Computed values

Q: What does rVV10 give for BiSbAlS4Br (space group Cm) (-0.8% biaxial strain in the (001) plane)?
A: The energy relative to the unstrained cell is 0.823 meV/atom and the mean in-plane stress, positive in tension is -0.683 GPa.

Task: estimate the EAM (force field) result for TaAu (space group Cmcm) (in the unit cell of TaPt).
Answer: lowest optical phonon at the zone centre (negative if imaginary) -35.49 cm⁻¹

Task: estimate the DFT (LDA) result for AgTlSnCl3F3 (space group P1) (remark: doubtful: it includes the strain energy of another functional's geometry).
Answer: energy of mixing from AgTlSnF6 and AgTlSnCl6 in the P312 structure -30.00 meV/atom

Task: estimate the DFT-r2SCAN result for wolframite-type NiMoO4 (space group P2/c) (-2% biaxial strain in the (010) plane) (remark: not the ground state).
Answer: net magnetic moment 0.3 μB/atom